Within optB88-vdW//r²SCAN+rVV10, the reaction O-H* + MoCl5 → O-MoCl4* + HCl at a full inhibitor layer of 1,3-dimethylimidazol-2-ylidene (bound by IMe + H* → C5H9N2*; 0.7 per nm²) on a-SiO$_2$ slab with 4.1 surface OH per nm² (1.45 nm² surface unit cell) (remark: not checked against measurements; one patch of a glass that a learned potential made; the slab has a lower form) is found to have an E$_{TS}$ relative to the separated reactants of -0.34 eV, a transition-state energy relative to the adsorbed state of 1.80 eV, a shift of the transition-state energy by the inhibitor, inhibited less uninhibited surface, each at its best site of 0.28 eV, a ΔE$_{rxn}$ (separated reactants → adsorbed products) of -0.55 eV and a reaction energy from the separated reactants to the separated products of -0.56 eV. The reaction [C2H3O2]* + Ru(PhEt)(Et-chd) → [C2H3O2]Ru(PhEt)* + Et-chd (Ru(PhEt)(Et-chd) = (1-ethyl-1,4-cyclohexadiene)(ethylbenzene)ruthenium) at a full inhibitor layer of acetic acid (bound by AcOH + NH2* → C2H3O2* + NH3; 4.3 per nm²) on NH$_2$/NH-terminated amorphous Si$_3$N$_4$ (4.3 NH$_2$/nm², 4.3 NH/nm²) (1.16 nm² surface unit cell) was studied in rev-vdW-DF2//r²SCAN+rVV10 (remark: not checked against measurements; from a constrained structure, not a true saddle; its edge-sharing tetrahedra may be unusually reactive; one patch of a glass that a learned potential made; the products lie above the transition state; the slab has a lower form), where its E$_{TS}$ relative to the separated reactants equals 1.74 eV. The reaction MoCl5 → MoCl4* + Cl* at a full inhibitor layer of 1,2,4-triazole (bound by triazole → C2H3N3*; 2.7 per nm²) on clean W(110) (1.48 nm² surface unit cell) was studied in optB88-vdW//r²SCAN+rVV10 (remark: not checked against measurements; an unconfirmed saddle; the inhibitors move aside, over an unknown barrier), where its E$_{TS}$ relative to the separated reactants equals -3.01 eV and its shift of the transition-state energy by the inhibitor, inhibited less uninhibited surface, each at its best site equals 2.98 eV. The reaction O-H* + MoO2Cl2 → O-MoO2Cl* + HCl at a full inhibitor layer of pyrrole (bound by pyrrole + OH* → C4H4N* + H2O; 2.7 per nm²) on a-Al$_2$O$_3$ slab with 7.2 surface OH per nm² (1.11 nm² surface unit cell) was studied in rev-vdW-DF2//r²SCAN+rVV10 (remark: not checked against measurements; one patch of a glass that a learned potential made; the slab has a lower form), where its E$_{TS}$ relative to the separated reactants equals 0.22 eV, its transition-state energy relative to the adsorbed state equals 1.19 eV, its ΔE$_{rxn}$ (separated reactants → adsorbed products) equals -0.16 eV and its reaction energy from the separated reactants to the separated products equals 0.12 eV. The reaction O-H* + HfCl4 → O-HfCl3* + HCl at a full inhibitor layer of hexanethiol (bound by HexSH + OH* → C6H13S* + H2O; 4.2 per nm²) on amorphous HfO2 with 6.7 OH per nm² (1.19 nm² cell) was studied in optB88-vdW//r²SCAN+rVV10 (remark: not checked against measurements; from a constrained structure, not a true saddle; one patch of a glass that a learned potential made; the true top may be higher), where its E$_{TS}$ relative to the separated reactants equals 0.45 eV, its transition-state energy relative to the adsorbed state equals 1.10 eV and its shift of the transition-state energy by the inhibitor, inhibited less uninhibited surface, each at its best site equals 1.95 eV. Within optB88-vdW//r²SCAN+rVV10, the reaction [C4H9O3P]H* + Hf(NEtMe)4 → [C4H9O3P]Hf(NEtMe)3* + HNEtMe (Hf(NEtMe)4 = tetrakis(ethylmethylamido)hafnium) at a full inhibitor layer of butylphosphonic acid (bound by BuPO3H2 → PC4H10O3* + ½ H2; 5.4 per nm²), less one molecule per cell, on clean Cu(111) (1.48 nm² surface unit cell) (remark: not checked against measurements; an unconfirmed saddle; the reference layer relaxed to a lower form) is found to have an E$_{TS}$ relative to the separated reactants of 0.68 eV and a transition-state energy relative to the adsorbed state of 1.54 eV. The reaction MoO2(acac)2 → C10H13MoO6* + H* (by C-H scission; MoO2(acac)2 = bis(acetylacetonato)dioxomolybdenum) at a full inhibitor layer of acetylacetone (enol) (bound by Hacac → C5H7O2* + ½ H2; 3.3 per nm²), less one molecule per cell, on bare Mo(110) (1.54 nm² cell) was studied in optB88-vdW//r²SCAN+rVV10 (remark: not checked against measurements; the inhibitors move aside, over an unknown barrier), where its E$_{TS}$ relative to the separated reactants equals -1.71 eV, its transition-state energy relative to the adsorbed state equals 0.72 eV, its shift of the transition-state energy by the inhibitor, inhibited less uninhibited surface, each at its best site equals 4.03 eV and its ΔE$_{rxn}$ (separated reactants → adsorbed products) equals -2.40 eV. Within rev-vdW-DF2//r²SCAN+rVV10, the reaction [C6H6N]* + Mo(NMe2)4 → NMe2* + [C6H6N]Mo(NMe2)3 (Mo(NMe2)4 = tetrakis(dimethylamido)molybdenum) at a full inhibitor layer of aniline (bound by aniline → C6H6N* + ½ H2; 4.5 per nm²) on bare TiN(100) (1.78 nm² cell) (remark: not checked against measurements; from a constrained structure, not a true saddle) is found to have an E$_{TS}$ relative to the separated reactants of 3.99 eV. Within optB88-vdW//r²SCAN+rVV10, the reaction Ru(tmm)(CO)3 → C7H5O3Ru* + H* (by C-H scission; Ru(tmm)(CO)3 = tricarbonyl(trimethylenemethane)ruthenium) at a full inhibitor layer of acetic acid (bound by AcOH → C2H3O2* + ½ H2; 7.6 per nm²) on clean Ru(0001) (1.57 nm² surface unit cell) (remark: not checked against measurements; from a constrained structure, not a true saddle; the inhibitors move aside, over an unknown barrier) is found to have an E$_{TS}$ relative to the separated reactants of 5.22 eV, a transition-state energy relative to the adsorbed state of 5.70 eV and a shift of the transition-state energy by the inhibitor, inhibited less uninhibited surface, each at its best site of 7.94 eV. The reaction [C6H6N]* + Ru(tmm)(CO)3 → [C6H6N]Ru(tmm)(CO)2* + CO (Ru(tmm)(CO)3 = tricarbonyl(trimethylenemethane)ruthenium) at a full inhibitor layer of aniline (bound by aniline + OH* → C6H6N* + H2O; 3.8 per nm²) on OH-terminated disordered RuO$_2$ layer on Ru(0001) at 3.8 OH/nm², modelling native ruthenium oxide (1.57 nm² surface unit cell) was studied in r²SCAN+rVV10 (remark: not checked against measurements; from a constrained structure, not a true saddle; one patch of a glass that a learned potential made), where its E$_{TS}$ relative to the separated reactants equals 2.93 eV and its transition-state energy relative to the adsorbed state equals 3.47 eV. The reaction O-H* + MoO2Br2 → O-MoOBr2(OH)* on Cu$_2$O(100) with a bridging OH density of 5.6 nm⁻², as a model of the native oxide on Cu (1.43 nm² surface unit cell) was studied in r²SCAN+rVV10 (remark: this method missed its lab check on barriers), where its E$_{TS}$ relative to the separated reactants equals -0.32 eV. Within r²SCAN+rVV10, the reaction Ge-S + H2O → Ge-OH + H-S of one molecule with one Ge-S bond in amorphous GeS2 (at one 2.26 Å bond picked as typical, with the attacked Ge bonded to 4 S, and the leaving S to 2 Ge at an angle of 82° to the bond) (remark: barely checked against measurements; a learned potential made the glass; probably about 0.2 eV too low, to judge by coupled cluster on molecules) is found to have a TS energy (relative to the isolated molecule and bare glass) of 0.76 eV and an activation energy relative to the molecule's lowest-energy state next to the bond of 0.83 eV.